Calculated properties

hexagonal Al1 C1 Ta2 (P6_3/mmc, no. 194), B interstitial, B kicks out one C and occupies its site, B2H6 and H2 partial pressures of 1 bar each, neglecting compound formation
functional: r²SCAN+rVV10 on rescaled r²SCAN geometries
remark: not checked against measurements; the lowest interstitial has a host atom off its site, which may take a high barrier to reach; in the undisturbed crystal it would dissolve less, bind to vacancies more strongly and perhaps move faster; beyond the dilute limit, so only a formal value
log10 of the solubility in B atoms per host atom (400 °C): -0.9
log10 of the solubility in B atoms per host atom (800 °C): 1.5

hexagonal Pd2Si (dipalladium silicide) (P-62m, no. 189), B interstitial, B2H6 and H2 partial pressures of 1 bar each, compound formation neglected
functional: PBEsol on rescaled r²SCAN geometries
remark: not checked against measurements; beyond the dilute limit, so only a formal value
log10 of the solubility in B atoms per host atom (400 °C): -1.2
log10 of the solubility in B atoms per host atom (800 °C): 1.4

tetragonal C1 N1 Ti2 (I4_1/amd, no. 141), B interstitial, B2H6 and H2 partial pressures of 1 bar each, compound formation neglected
functional: PBEsol on rescaled r²SCAN geometries
remark: not checked against measurements
log10 of the solubility in B atoms per host atom (100 °C): -37.8
log10 of the solubility in B atoms per host atom (400 °C): -18.7
log10 of the solubility in B atoms per host atom (800 °C): -9.7